Computed values

Formula & Symmetry & System & Theory & Electron density-of-states effective mass (HSE06) [m_0] \\
\hline
Pb$_{2}$TeI$_{2}$ & R$\bar{3}$m, No. 166 & carriers: electrons & PBEsol, with HSE06's band energies & 0.28 \\